We ran r²SCAN-D4//PBE0-D3(BJ) on the gas-phase reaction PtCl2 → PtCl + Cl (remark: not checked against measurements; spin-orbit coupling is treated only roughly; the program warned about an electronic state) and found that its DH_298 (bond dissociation enthalpy) is 380.1 kJ/mol.

We ran ωB97M-V/SMD//B3LYP-D4 on Si-H bond breaking by aqueous OH⁻ etchant on silicon (Si(SiH3)F2-H cluster model) (3 extra explicit H2O, [etchant] = 1 M, associative pathway) (remark: this method missed its lab check) and found that its gas-phase electronic energy component of the Gibbs free energy of activation at 25 °C is 76.0 kJ/mol, its continuum solvation correction ΔΔG_solv to the free-energy barrier at 25 °C is 17.6 kJ/mol, its ΔZPVE term in ΔG‡ (25 °C) is -16.6 kJ/mol, its thermal enthalpy contribution to the Gibbs free energy of activation at 25 °C is -2.6 kJ/mol and its entropic contribution (−TΔS‡) to the Gibbs free energy of activation at 25 °C is 3.3 kJ/mol.

We ran scalar-relativistic r²SCAN on an isolated neutral C–Ar atom pair (most stable electronic state found) and found that its E(HOMO) at a distance of 1.4 Å is -4.92 eV, its E(HOMO) at a distance of 1.5 Å is -5.02 eV, its E(HOMO) at a distance of 1.6 Å is -5.13 eV, its E(HOMO) at a distance of 1.8 Å is -5.38 eV, its E(HOMO) at a distance of 2 Å is -5.64 eV and its E(HOMO) at a distance of 2.2 Å is -5.88 eV.

We ran scalar-relativistic r²SCAN on an isolated pair of neutral S atoms (lowest electronic state found) and found that its E(HOMO) at a distance of 0.15 Å is -3.67 eV, its E(HOMO) at a distance of 0.2 Å is -2.45 eV, its E(HOMO) at a distance of 0.25 Å is -6.13 eV, its E(HOMO) at a distance of 0.3 Å is -8.62 eV, its E(HOMO) at a distance of 0.35 Å is -8.98 eV and its E(HOMO) at a distance of 0.4 Å is -7.36 eV.

We ran r²SCAN+rVV10 on the etch step *Al + *NH + HCl(g) + H2O(g) → *Al-Cl + *NH-H + H2O(g) (HCl splitting its H-Cl bond over Al and NH, with H2O as the proton's relay) on AlN(10-10), with one F on each top Al and one H on each top N (0.93 nm² cell) (remark: not checked against measurements; a better way to the gas may need less) and found that its largest forward energy span between any two states of the reaction profile, including desorption is 2.71 eV.

When Pca2₁ ZrO2 with 12.5% La on cation sites, compensated by vacancies on 3.12% of O sites (0 GPa, Zr28La4O62 quasirandom supercell, single configuration) is calculated with DFT-LDA (remark: the polar phase is strongly distorted), the one third of the trace of the static dielectric tensor at fixed strain is 35.7, the static relative permittivity εr along the long axis a at constant strain is 24.5, the static dielectric constant along b at fixed strain is 32.5 and the static relative permittivity εr along the polar c-axis at constant strain is 50.1.

When a vanadium-on-Al substitution in AlAs (growth conditions chosen to minimise the dopant's formation energy, chemical potentials of -1.33 eV (V) and -1.25 eV (Al) referenced to the elements) is calculated with r²SCAN with HSE06 band edges (remark: not checked against measurements), the E_f(q = +1, EF = E_VBM) is 1.10 eV, the E_f(q = 0, EF = E_VBM) is 1.24 eV, the E_f(q = -1, EF = E_VBM) is 3.08 eV, the E_f(q = -2, EF = E_VBM) is 5.92 eV and the midgap formation energy is 1.24 eV.

We ran rev-vdW-DF2//r²SCAN+rVV10 on (diethylamino)trimethylsilane adsorbed on bare (111) face of copper (0.88 nm² periodic slab model) (remark: this method missed its lab check on desorption) and found that its E_ads of the molecule (negative = bound) is -0.67 eV.

We ran one-shot HSE06 on r²SCAN+rVV10 orbitals and geometries on a free-standing (011) film of 3 cation layers cut from monoclinic (P21/c) HfO2 (bare) (remark: not checked against measurements) and found that its E_surf (mean of both faces) is 1.71 J/m2 and its energy with respect to the bulk monoclinic (P21/c) phase is 1323.2 meV per cation.

When an isolated neutral Nb–Cd atom pair (lowest state found, E(AB) − E(A) − E(B)) is calculated with scalar-relativistic PBE0 (remark: not checked against measurements), the interaction energy at a separation of 0.3 Å is 11506.5 eV, the interaction energy at a separation of 0.35 Å is 7913.4 eV, the interaction energy at a separation of 0.4 Å is 5457.5 eV, the interaction energy at a separation of 0.45 Å is 3870.6 eV, the interaction energy at a separation of 0.5 Å is 2842.6 eV and the interaction energy at a separation of 0.6 Å is 1635.1 eV.

When the first transition state in the aqueous oxidation of the Si-Si bond of Si(SiH3)(CH3)(OH)-SiH3 (a cluster model of silicon with carbon) by HO2⁻ (3 further explicit waters, etchant at 1 mol/L, multistep oxidation; at this point: Si-O forms) is calculated with B3LYP-D4/C-PCM, the Si(central)–Si(leaving) bond length is 2.355 angstrom, the imaginary frequency magnitude is 63 cm-1, the bond-forming Si–O distance is 2.406 angstrom and the entering group–reaction centre–leaving group angle is 81 °.

We ran optB88-vdW//rev-vdW-DF2 on the reaction Cu(dmap)2(g) + 4 AlH3(N(CH3)3)(g) → CuAl2(s) + 2 AlH2(dmap)(g) + 4 N(CH3)3(g) + 4 H2(g) (dmap: 1-dimethylamino-2-propoxide) (remark: this method missed its lab check, putting depositions too far uphill) and found that its ΔEel for the reaction is -2.98 eV, its ΔrG at 200 °C, pi = 1 bar for every gas is -6.24 eV, its ΔrG at 300 °C, pi = 1 bar for every gas is -6.87 eV and its ΔrG at 400 °C, pi = 1 bar for every gas is -7.50 eV.